Computed values

As measured, unstrained SnO2 (rutile, P42/mnm) has a band gap of 3.7 eV. HISS gives rutile SnO2 (+3.6% shear strain between [001] and [110]) a calculated minimum vertical band gap of 4.372 eV, an energy relative to the unstrained structure of 5.331 meV atom⁻¹ and a τ of 4.034 GPa.
WC gives CuPdMnGe2 (space group I-4m2) a magnetic moment per atom of 0.73 μB per atom.
GGA-PBEsol predicts that Mn5S4Se (space group Cm) (remark: not the ground state) has a calculated energy gap of 0.00 eV.
r2SCAN50 predicts that LiYPdSi (space group F-43m) has a calculated minimum vertical band gap of 3.103 eV.